Computed values

compound & symmetry & system & method & remark & result \\
\hline
amorphous 5:1:6 indium-gallium-zinc oxide & - & Zn atom (bonded to 4 O; 3.78 Å from the defect) at an O vacancy holding one H (charge +1; as H on metal; the missing O was bonded to 2 In and 2 Zn; nearest metals Zn at 2.0 Å, In at 2.3 Å, Zn at 2.4 Å, In at 2.5 Å and Zn at 2.9 Å) & r2SCAN & not checked against measurements; a learned potential made the glass; without the cell's charged background, about 0.2 eV higher per unit of positive charge; with the core hole its sign may differ & initial-state Zn 1s core-level shift (CLS) from the mean Zn binding energy in the defect-free film -0.05 eV; Zn 1s binding energy shift in the initial-state approximation, relative to the same atom without the defect 0.14 eV \\
the gas-phase reaction MoF6 + H2 → MoHF5 + HF & - & - & transition-state theory on CCSD(T)//PBE0-D3(BJ) & not checked against measurements & log10 of the reaction frequency per molecule (s⁻¹) in 100 Pa of co-reactant at 200 °C -14.3; log10 of the reaction frequency per molecule (s⁻¹) in 100 Pa of co-reactant at 300 °C -11.0; log10 of the reaction frequency per molecule (s⁻¹) in 100 Pa of co-reactant at 400 °C -8.7 \\
reaction Ti(N(CH3)2)(NH3)(Cp)* → Ti(N(CH3)2)(NH2)(Cp)* + H* on N/Ti-terminated TiN(100) & - & - & harmonic transition-state theory on optB88-vdW//rev-vdW-DF2 & the same calculation in rev-vdW-DF2 missed its lab check on barriers & log10 of the forward rate constant in s⁻¹ at 200 °C 9.8; log10 of the forward rate constant in s⁻¹ at 300 °C 10.2; log10 of the forward rate constant in s⁻¹ at 400 °C 10.4; log10 of the backward rate constant in site⁻¹ s⁻¹ at 300 °C and unit coverages 1.6 \\
the gas-phase reaction GeCl4(NHMe2) → GeCl4 + HNMe2 & - & - & ωB97M(2)//PBE0-D3(BJ) & not checked against measurements & BDE_298 31.7 kJ/mol \\
NiSi(010) (clean surface, Pnma indexing, b = shortest axis) & - & Cl atom (bonded to Zr, and to Si of the surface) of intact adsorbed ZrCl4, at a coverage of 0.89/nm² & PBEsol ΔSCF on r²SCAN+rVV10 geometries & not checked against measurements; the thin slab distorts; the surface is metastable, as it has a lower form; a bond of the surface opens & Cl 2p3/2 core-electron binding energy shift (ΔCEBE) relative to Cl bound to Zr in an isolated ZrCl$_{4}$ molecule once the adsorbate-free substrate's work function is added -2.00 eV \\
InGaZnO$_{4}$ (amorphous, low density, 5.24 g/cm³) & - & Ga atom (bonded to 4 O; 3.66 Å from the defect) at an O vacancy (charge 0; the missing O was bonded to 2 In and 2 Zn; nearest metals In at 1.5 Å, Zn at 2.3 Å, In at 2.3 Å, Zn at 3.3 Å and Ga at 3.4 Å) & LAK on r²SCAN geometries & such values missed their lab check; a learned potential made the glass & NQCC C_Q for Ga-71 16.2 MHz \\
rhodium aluminide (RhAl) & Pm$\bar{3}$m & substrate-free layer, 1.04 nm thick, parallel to the (100) plane, 7 atomic planes thick, aluminum outermost on each side & r2SCAN & the relaxation wasn't fully converged; magnetic here, unlike the bulk, perhaps spuriously; functionals differ widely on its moments & maximum atomic magnetic moment 0.27 μB; lowest signed atom-resolved magnetic moment (positive along the largest moment) 0.00 μB; summed site magnetic moments Σm_i per 7-atom cell 0.83 μB \\
ion-pair production in the gas phase (e + IrOBr$_{4}$ → IrBr$_{4}$⁺ + O⁻ + e) & - & - & B2GP-PLYP-D3(BJ)//ωB97X-D3(BJ) & not checked against measurements & 0 K thermochemical threshold energy 10.35 eV \\
W(110) with 0.9 Cl per nm² on its terrace & - & etch step *WO2Cl + *Cl → WO2Cl2(g) (the W is an adatom, and takes Cl from the terrace), 1.13 nm² cell & r²SCAN+rVV10 & not checked against measurements; a higher saddle may lie on the way & E$_{a}$ from an intermediate 0.83 eV; activation energy of the reverse reaction, measured from an intermediate 0.25 eV; overall activation barrier including product desorption (maximum energy increase from any state to a subsequent one) 5.33 eV \\
Sb(OEt)3 adsorbed on hydroxylated α-Al2O3(0001), with 15.3 bridging OH per nm² & - & undissociated, 0.73 molecules/nm² & HSE06-D3//r²SCAN+rVV10 & not checked against measurements & ΔE$_{ads}$ (negative means binding) -1.56 eV \\
AlMe2Cl adsorbed on diamond(111), with one H on each top C atom & - & undissociated, 1.14 molecules/nm² & rev-vdW-DF2//r²SCAN+rVV10 & not checked against measurements & ΔE$_{ads}$ relative to ½ [Al(CH3)2Cl]2(g) 0.24 eV \\
bare Ru(0001) & - & O atom (bonded to H and C) of intact adsorbed tBuCOOH, coverage 0.99 per nm² & RPBE ΔSCF on r²SCAN+rVV10 geometries & its lab check passed, but had no case like this & O 1s core-level binding energy relative to E$_{F}$ (calibrated against one experimental peak) 533.07 eV \\
bare W(110) versus amorphous Si3N4 with 4.3 NH2 and 4.3 NH per nm² & - & initial uptake of trichloro(cyclopentadienyl)hafnium after the inhibitor acetic acid (100 Pa; a layer with a one-molecule gap in each cell wherever it stays), precursor at 10 Pa & transition-state theory on rev-vdW-DF2//r²SCAN+rVV10 (no better than guessing on published processes) & this method missed its lab check on sticking probabilities; first steps on ideal surfaces, not a film's selectivity; one patch of a glass that a learned potential made; the limits are for a further step that takes 1 s or no time; the slab has a lower form; this approach missed its lab check on selectivity; uptake on Si3N4 may be too low; uptake on W(110) is rough & lower bound on log10(r$_{uptake}$ on W(110) / r$_{uptake}$ on Si$_{3}$N$_{4}$) at 150 °C -23.7; lower bound on log10(r$_{uptake}$ on W(110) / r$_{uptake}$ on Si$_{3}$N$_{4}$) at 250 °C -21.4; lower bound on log10(r$_{uptake}$ on W(110) / r$_{uptake}$ on Si$_{3}$N$_{4}$) at 350 °C -19.9; upper limit of log10(R_W(110)/R_Si$_{3}$N$_{4}$) for uptake at 150 °C -18.3; upper limit of log10(R_W(110)/R_Si$_{3}$N$_{4}$) for uptake at 250 °C -14.6; upper limit of log10(R_W(110)/R_Si$_{3}$N$_{4}$) for uptake at 350 °C -12.0 \\
HCl/Co(0001), clean surface & - & coverage 1.19 per nm², reacted: split into Cl (on Co) and H (on Co), 1 Cl-H bond opened & vdW-DF2 & the same calculation in r2SCAN+rVV10 missed its lab check; other products may be lower & energy of reactive adsorption from the gas phase, negative for exothermic adsorption -1.49 eV \\
wet-chemical oxidation by aqueous HO$_{2}$⁻ of the Si-H bond in Si(OH)$_{3}$-H & - & stepwise oxidation mechanism, 3 additional explicit waters, etchant concentration 1 mol/L & ωB97M-V/SMD//B3LYP-D4 & this method missed its lab check & G(reactant complex) − G(separated reactants) at 25 °C -9.5 kJ/mol; relative Gibbs energy of TS1 (Si-O formation, 25 °C, separated reactants taken as zero) 15.2 kJ/mol; relative Gibbs energy of the intermediate adduct (25 °C, separated reactants taken as zero) 3.2 kJ/mol; G$_{rel}$ of the product complex (25 °C, reference: infinitely separated reactants) -451.9 kJ/mol \\
amorphous In-Ga-Zn oxide (In:Ga:Zn = 2:1:1) & - & 99 O atoms, defect-free, quenched sample 5 & HSE06 on r²SCAN geometries & such values missed their lab check; a learned potential made the glass & absolute oxygen-17 quadrupolar coupling C_Q averaged over all oxygen atoms 3.96 MHz; average absolute nuclear quadrupole coupling constant (C_Q) of ¹⁷O for the 56 sites with 3-fold metal coordination 5.00 MHz; average absolute nuclear quadrupole coupling constant (C_Q) of ¹⁷O for the 42 sites with 4-fold metal coordination 2.52 MHz \\